Computed values

Calculations on the recoil ejection of SiCl from the surface of Si(100)-(2×1), with one H on each dimer atom, then modified (H replaced by Cl: 3.4 per nm²) (kick along the outward normal to the group SiCl as a whole, which has 3 Si-Si bonds to the surface and whose Si lies 1.96 Å below the highest atom, 1.18 nm² cell at 0 K, one trajectory after a recoil of 10.13 eV) with r2SCAN molecular dynamics yield a m(SiCl) within the atomic spheres at t = 9.46 fs of 0.00 μB, a m(SiCl) within the atomic spheres at t = 19.61 fs of 0.00 μB, a m(SiCl) within the atomic spheres at t = 32.69 fs of 0.00 μB, a m(SiCl) within the atomic spheres at t = 47.8 fs of 0.00 μB, a m(SiCl) within the atomic spheres at t = 65.4 fs of 0.00 μB and a m(SiCl) within the atomic spheres at t = 85.2 fs of 0.00 μB.